formula; symmetry; case; theory; result
Cu5SiZn; P4/mmm, tetragonal; -; G0W0@r2SCAN; "inelastic lifetime τ of 2 eV electrons in the G0W0 approximation 10.8 fs; G0W0 electron inelastic mean free path at 2 eV 11.6 nm; G0W0 electron inelastic mean free path at 5 eV 3.1 nm; hot-hole lifetime at 2 eV (G0W0) 18.1 fs; G0W0 hole inelastic mean free path at 2 eV 6.5 nm"
B4Lu; P4/mbm, tetragonal; start: r²SCAN; G0W0@r2SCAN; "inelastic lifetime τ of 2 eV electrons in the G0W0 approximation 12.7 fs; G0W0 electron inelastic mean free path at 2 eV 11.4 nm; hot-hole lifetime at 2 eV (G0W0) 18.7 fs; G0W0 hole inelastic mean free path at 2 eV 6.5 nm; G0W0 electron inelastic mean free path at 5 eV 1.4 nm"
HgTl3; Pm-3m, cubic; -; G0W0@r2SCAN; "inelastic lifetime τ of 2 eV electrons in the G0W0 approximation 6.0 fs; G0W0 electron inelastic mean free path at 2 eV 8.0 nm; G0W0 electron inelastic mean free path at 5 eV 2.1 nm; hot-hole lifetime at 2 eV (G0W0) 4.5 fs; G0W0 hole inelastic mean free path at 2 eV 3.8 nm"
Au5Zn4Al; P4/mmm; start: r²SCAN; G0W0@r2SCAN; "inelastic lifetime τ of 2 eV electrons in the G0W0 approximation 22.5 fs; G0W0 electron inelastic mean free path at 2 eV 23.6 nm; hot-hole lifetime at 2 eV (G0W0) 16.3 fs; G0W0 hole inelastic mean free path at 2 eV 16.9 nm; G0W0 electron inelastic mean free path at 5 eV 5.1 nm"